DFT results

Formula & System & Theory & Remark & Core-level Cl 2p3/2 binding energy (from the vacuum level of the adsorbate-free surface, calibrated to one measured line) [eV] \\
\hline
HfO$_2$($\bar{1}$11) (monoclinic, hydroxylated, 2.3 terminal OH nm⁻² + 2.3 bridging OH nm⁻²) & Cl atom (bonded to Hf of the surface; accepting an H bond from O) of reacted Si(nPr)Cl3 (split into C3H7Cl2Si (on Hf and O) and Cl (on Hf)), adsorbed at an areal density of 0.76/nm² & r2SCAN ΔSCF on r2SCAN+rVV10 geometries & its lab check passed, but had no case like this; other products may be lower & 202.83 \\
dehydrated amorphous SiO$_2$ surface exposing strained silicon atoms and bearing 1.4 free OH groups per square nanometer & Cl atom (in Cl4MoO; bonded to Mo; accepting an H bond from O; one of 4 alike) of reacted MoOCl4 (inserted into a surface Si-O bond), adsorbed at an areal density of 0.69/nm² & r2SCAN ΔSCF on r2SCAN+rVV10 geometries & its lab check passed, but had no case like this; one small patch, and a learned potential made the glass; the surface is metastable, as it has a lower form; other products may be lower & 204.58 \\